{"formula": "Ru substituting for Si at the coincidence interface of Si-terminated CoSi2(111) with N-terminated WC-type TaN(0001)", "case": "one solute atom per 0.86 nm², matched at 7:12 surface cells, rotated by 10.9°, TaN strained by -2.2% and -2.2%", "xc": "DFT-r2SCAN", "remark": "this method missed its lab check; an idealized interface, with no sites tried inside the TaN; a lower structure may exist; the clean interface may be only metastable; the conductor would break within itself first; the fracture surfaces are metastable", "solute-induced change in the work of separation per solute atom in the Rice-Wang model, solute on the CoSi2 side after fracture (negative = embrittling) [eV]": -0.20, "change in Griffith work of interfacial separation due to the solute, per unit area, solute on the CoSi2 free surface after cleavage [J m⁻²]": -0.04}
{"formula": "Al-for-Mo substitution at the CSL interface of tetragonal MoSi2(110) and TiN(111) (N-terminated)", "case": "0.71 nm² of interface per solute atom, surface cell ratio 4:9, relative rotation 0.1°, residual TiN strain 0.9% / 0.6%", "xc": "RPBE", "remark": "the same calculation in r2SCAN missed its lab check; an idealized interface, with no sites tried inside the TiN; a lower, rearranged form isn't counted; the fracture surfaces are metastable", "solute-induced change in the work of separation per solute atom in the Rice-Wang model, solute on the MoSi2 side after fracture (negative = embrittling) [eV]": -1.11}
{"formula": "silicon at the Σ27 (115)[1-10] symmetric tilt boundary in face-centered cubic copper", "case": "1 solute atom per 1.00 nm²", "xc": "DFT-PBEsol", "remark": "only its sign in r2SCAN was checked against measurements", "Δ(2γ_int) per solute atom in the Rice-Wang model, solute in the as-cleaved position (negative = embrittling) [eV]": -0.08}
{"formula": "hcp Ru (11-23)[1-100] symmetric tilt grain boundary containing Cl", "case": "1 solute atom per 0.83 nm²", "xc": "RPBE", "remark": "only its sign in r2SCAN was checked against measurements", "Rice-Wang change in work of separation per solute atom, solute at its most stable site on either fracture surface (negative if embrittling) [eV]": -4.43}
{"formula": "O at the coincidence-site interface formed by joining Cu(111) to W(110)", "case": "solute coverage 1 atom per 1.11 nm², 10:8 coincidence cell, 5.3° rotation, W strained -0.3% and -2.3%", "xc": "DFT-r2SCAN", "remark": "this method missed its lab check; an idealized interface, with no sites tried inside the W; the conductor would break within itself first", "change in ideal work of separation per segregant atom, Rice-Wang thermodynamic model, segregant on the W fracture surface (negative if embrittling) [eV]": -2.80, "change in work of separation per unit area (solute on the W fracture surface) [J m⁻²]": -0.41}
{"formula": "As at the Σ7 (321)/[-111] symmetric tilt GB in bcc Mo", "case": "1 solute atom per 0.93 nm²", "xc": "DFT-r2SCAN", "remark": "only its sign was checked against measurements", "Rice-Wang change in work of separation per solute atom, solute at its most stable site on either fracture surface (negative if embrittling) [eV]": -1.77, "change in work of separation per unit area (solute at its most stable site on either fracture surface) [J m⁻²]": -0.31}
{"formula": "Ru substituting for Ti at the coincidence interface of C54 TiSi2(001) with Ta-terminated WC-type TaN(0001)", "case": "solute density one per 1.38 nm², 7:19 coincidence cell, 4.2° rotation, TaN strained by -1.2% and -1.8%, cell setting with a shortest and c longest", "xc": "DFT-r2SCAN", "remark": "this method missed its lab check; an idealized interface, with no sites tried inside the TaN; the host has moments that may be an artifact; the conductor would break within itself first", "solute-induced change in the work of separation per solute atom in the Rice-Wang model, solute on the TaN side after fracture (negative = embrittling) [eV]": 1.28, "change in Griffith work of interfacial separation due to the solute, per unit area, solute on the TaN free surface after cleavage [J m⁻²]": 0.15}
{"formula": "interfacial Cr in Mo(110)/bcc Ta(110) matched in a coincidence cell", "case": "solute coverage 1 atom per 0.63 nm², 9:8 coincidence cell, 19.5° rotation, Ta strained 1.1% and 1.1%", "xc": "RPBE", "remark": "the same calculation in r2SCAN missed its lab check; an idealized interface, with no sites tried inside the Ta; an atom of the conductor has entered the other material", "change in ideal work of separation per segregant atom, Rice-Wang thermodynamic model, segregant on the Ta fracture surface (negative if embrittling) [eV]": -0.28}
{"formula": "Al3Sc(111)/SiO2(0001) coincidence interface (α-quartz, O-terminated), W on Sc site", "case": "0.87 nm² of interface per solute atom, surface cell ratio 3:4, relative rotation 30°, residual SiO2 strain 1.7% / 1.7%", "xc": "DFT-r2SCAN", "remark": "this method missed its lab check; an idealized interface, with no sites tried inside the SiO2; the partner has distorted; a lower structure may exist; the conductor would break within itself first; the fracture surfaces are metastable; the bare oxygen-rich face may have a lower form", "solute-induced change in the work of separation per solute atom in the Rice-Wang model, solute on the Al3Sc side after fracture (negative = embrittling) [eV]": 0.10, "change in Griffith work of interfacial separation due to the solute, per unit area, solute on the Al3Sc free surface after cleavage [J m⁻²]": 0.02}
{"formula": "Cl substituting for Si at the coincidence interface of Si-terminated NiSi2(111) with O-terminated α-quartz SiO2(0001)", "case": "one solute atom per 0.88 nm², matched at 7:4 surface cells, rotated by 19.1°, SiO2 strained by 2.4% and 2.4%", "xc": "DFT-r2SCAN", "remark": "this method missed its lab check; an idealized interface, with no sites tried inside the SiO2; the partner has distorted; the conductor would break within itself first; the bare oxygen-rich face may have a lower form", "solute-induced change in the work of separation per solute atom in the Rice-Wang model, solute on the NiSi2 side after fracture (negative = embrittling) [eV]": -1.71, "change in Griffith work of interfacial separation due to the solute, per unit area, solute on the NiSi2 free surface after cleavage [J m⁻²]": -0.31}
{"formula": "Mg at the fcc Rh Σ9 (114)[1-10] symmetric tilt GB", "case": "1 solute atom per 1.23 nm²", "xc": "DFT-PBEsol", "remark": "only its sign in r2SCAN was checked against measurements; the fracture surfaces are metastable", "Rice-Wang change in work of separation per solute atom, solute at its most stable site on either fracture surface (negative if embrittling) [eV]": -0.54}
{"formula": "interstitial O at the Σ9 (221)[1-10] symmetric tilt grain boundary in fluorite CoSi2", "case": "one solute atom per 1.27 nm²", "xc": "DFT-PBEsol", "remark": "not checked against measurements", "Rice-Wang change in work of separation per solute atom, solute at its most stable site on either fracture surface (negative if embrittling) [eV]": -1.62}
{"formula": "Cl substituting for Mo at the coincidence interface of tetragonal MoSi2(110) with O-terminated α-quartz SiO2(0001)", "case": "one solute atom per 1.59 nm², matched at 9:7 surface cells, rotated by 19°, SiO2 strained by 4.4% and 4%", "xc": "DFT-r2SCAN", "remark": "this method missed its lab check; an idealized interface, with no sites tried inside the SiO2; the partner has distorted; a lower, rearranged form isn't counted; the conductor would break within itself first; the fracture surfaces are metastable; the bare oxygen-rich face may have a lower form", "solute-induced change in the work of separation per solute atom in the Rice-Wang model, solute on the MoSi2 side after fracture (negative = embrittling) [eV]": -1.18, "change in Griffith work of interfacial separation due to the solute, per unit area, solute on the MoSi2 free surface after cleavage [J m⁻²]": -0.12}
{"formula": "Sc at the Cu(111)/TiN(111) coincidence interface with N-terminated TiN", "case": "0.66 nm² of interface per solute atom, surface cell ratio 4:3, relative rotation 30°, residual TiN strain -2.4% / -2.4%", "xc": "DFT-r2SCAN", "remark": "this method missed its lab check; an idealized interface, with no sites tried inside the TiN; the two sides sheared, so it depends on the coverage", "solute-induced change in the work of separation per solute atom in the Rice-Wang model, solute on the TiN side after fracture (negative = embrittling) [eV]": -2.07, "change in Griffith work of interfacial separation due to the solute, per unit area, solute on the TiN free surface after cleavage [J m⁻²]": -0.50}
{"formula": "interstitial C at the coincidence interface of Si-terminated CoSi2(111) with Ru(0001)", "case": "one solute atom per 0.86 nm², matched at 7:13 surface cells, rotated by 5.2°, Ru strained by 2% and 2%", "xc": "DFT-r2SCAN", "remark": "this method missed its lab check; an idealized interface, with no sites tried inside the Ru; it's nearly two separate defects in one place; the conductor would break within itself first", "solute-induced change in the work of separation per solute atom in the Rice-Wang model, solute on the CoSi2 side after fracture (negative = embrittling) [eV]": 0.91, "change in Griffith work of interfacial separation due to the solute, per unit area, solute on the CoSi2 free surface after cleavage [J m⁻²]": 0.17}
{"formula": "P at the coincidence boundary between Ru (0001) and hexagonal wurtzite AlN (000-1) terminated by N", "case": "0.76 nm² of interface per solute atom, surface cell ratio 4:3, relative rotation 30°, residual AlN strain 0.5% / 0.5%", "xc": "DFT-PBEsol", "remark": "the same calculation in r2SCAN missed its lab check; an idealized interface, with no sites tried inside the AlN", "change in ideal work of separation per segregant atom, Rice-Wang thermodynamic model, segregant on the Ru fracture surface (negative if embrittling) [eV]": -0.77}
{"formula": "Zn in bcc W at the Σ = 3 symmetric tilt boundary, GB plane (112), rotation axis [1-10]", "case": "1 solute atom per 0.74 nm²", "xc": "RPBE", "remark": "only its sign in r2SCAN was checked against measurements", "Rice-Wang change in work of separation per solute atom, solute at its most stable site on either fracture surface (negative if embrittling) [eV]": -1.52}
{"formula": "F segregant at the Al-terminated Cu(111)/α-Al2O3(0001) coincidence interface", "case": "0.72 nm² of interface per solute atom, surface cell ratio 13:4, relative rotation 13.9°, residual Al2O3 strain -4.2% / -4.2%", "xc": "RPBE", "remark": "the same calculation in r2SCAN missed its lab check; an idealized interface, with no sites tried inside the Al2O3; the cell's two interfaces act on each other across the thin layer; the fracture surfaces are metastable", "change in ideal work of separation per segregant atom, Rice-Wang thermodynamic model, segregant on the Cu fracture surface (negative if embrittling) [eV]": -0.43}
{"formula": "B at the coincidence interface of Cu(111) with Ta-terminated trigonal Ta2N(0001)", "case": "one solute atom per 0.72 nm², matched at 13:9 surface cells, rotated by 13.9°, Ta2N strained by -1.2% and -1.2%", "xc": "DFT-PBEsol", "remark": "the same calculation in r2SCAN missed its lab check; an idealized interface, with no sites tried inside the Ta2N; the conductor would break within itself first", "change in ideal work of separation per segregant atom, Rice-Wang thermodynamic model, segregant on the Cu fracture surface (negative if embrittling) [eV]": 1.17}
{"formula": "Fe at the coincidence interface of Ru(0001) with β-Si3N4(0001)", "case": "one solute atom per 1.58 nm², matched at 25:3 surface cells, rotated by 30°, Si3N4 strained by 2.6% and 2.6%", "xc": "DFT-PBEsol", "remark": "the same calculation in r2SCAN missed its lab check; an idealized interface, with no sites tried inside the Si3N4; the fracture surfaces are metastable", "change in ideal work of separation per segregant atom, Rice-Wang thermodynamic model, segregant on the Ru fracture surface (negative if embrittling) [eV]": 0.12}
{"formula": "Co substituting for Ti at the coincidence interface of C54 TiSi2(001) with Ti-terminated TiN(111)", "case": "one solute atom per 1.38 nm², matched at 7:19 surface cells, rotated by 4.2°, TiN strained by -3.1% and -3.6%, with a the shortest axis and c the longest", "xc": "DFT-PBEsol", "remark": "the same calculation in r2SCAN missed its lab check; an idealized interface, with no sites tried inside the TiN; the host has moments that may be an artifact; the interface was relaxed in a higher electronic state; the fracture surfaces are metastable; the conductor would break within itself first", "solute-induced change in the work of separation per solute atom in the Rice-Wang model, solute on the TiSi2 side after fracture (negative = embrittling) [eV]": -0.24}
{"formula": "H at the coincidence-site interface formed by joining Cu(111) to Mo(110)", "case": "solute coverage 1 atom per 1.11 nm², 10:8 coincidence cell, 5.3° rotation, Mo strained 0.3% and -1.7%", "xc": "RPBE", "remark": "the same calculation in r2SCAN missed its lab check; an idealized interface, with no sites tried inside the Mo; the conductor would break within itself first", "change in ideal work of separation per segregant atom, Rice-Wang thermodynamic model, segregant on the Cu fracture surface (negative if embrittling) [eV]": -0.19}
{"formula": "interfacial Co at coincident Mo(110)/TiN(001)", "case": "0.84 nm² of interface per solute atom, surface cell ratio 12:10, relative rotation 26.2°, residual TiN strain -1.9% / -4.1%", "xc": "DFT-PBEsol", "remark": "the same calculation in r2SCAN missed its lab check; an idealized interface, with no sites tried inside the TiN; the fracture surfaces are metastable", "solute-induced change in the work of separation per solute atom in the Rice-Wang model, solute on the TiN side after fracture (negative = embrittling) [eV]": 4.10}
{"formula": "Ag replacing Cu at the (112)[1-10] STGB in θ-CuAl2", "case": "1 solute atom per 0.83 nm²", "xc": "RPBE", "remark": "not checked against measurements; the fracture surfaces are metastable", "Δ(2γ_int) per solute atom in the Rice-Wang model, solute in the as-cleaved position (negative = embrittling) [eV]": -0.28}